DFT results

Calculations on the Cu2MoO4 (115) surface (Fddd, orthorhombic) with r2SCAN+U (remark: perhaps lowered by a distortion) yield a surface energy per unit area of 0.25 J m-2.

Calculations on the L12 ScPd3 (100) surface (Pm-3m, cubic) with r²SCAN yield a surface energy per unit area of 1.79 J m-2.

With r²SCAN, we obtain for the BaMgPF (101) surface (P4/nmm, tetragonal) a surface energy per unit area of 0.74 J m-2.

Calculations on the Sn5Te7 (20-3) surface (C2/m, monoclinic) with r2SCAN+rVV10 yield a surface energy per unit area of 0.31 J m-2.

Calculations on the Mn3CoRu2As3 (120) surface (Amm2, orthorhombic) with r²SCAN yield a surface energy per unit area of 1.24 J m-2.

Calculations on the Mg16TiSn7Ge8P32 (103) surface (I-4, tetragonal) with r²SCAN (remark: may be polar) yield a surface energy per unit area of 0.88 J m-2.

With r²SCAN, we obtain for the Gd3Ni2Ga9 (011) surface (Immm, orthorhombic) a surface energy per unit area of 1.15 J m-2.

With r²SCAN, we obtain for the GdMgGa (11-20) surface (P-62m, hexagonal) a surface energy per unit area of 1.19 J m-2.

With r²SCAN, we obtain for the CaLa8Sc7O24 (021) surface (P-1, triclinic) a surface energy per unit area of 1.11 J m-2.

With PBEsol, we obtain for the (012) surface of CaNbO3 (Pnma) (remark: perhaps lowered by a distortion) a surface energy per unit area of 1.27 J m-2.

With r²SCAN, we obtain for the Y2Rh3Ge (01-15) surface (R-3m, rhombohedral) a surface energy per unit area of 1.65 J m-2.

With r²SCAN, we obtain for the Cu11In9 (102) surface (P2/m, monoclinic) a surface energy per unit area of 1.06 J m-2.